First-principles data

r2SCANh, of the electrons alone, at long wavelengths run on Cs2LiTaO4 (space group Pca21) finished: refractive index = 1.705, birefringence = 0.003
r²SCAN run on Sr₃LaTi₄N₈ (space group Cmm2, #35) finished: energy above competing phases = 26 meV/atom, states at Fermi level = 0.25 per eV per atom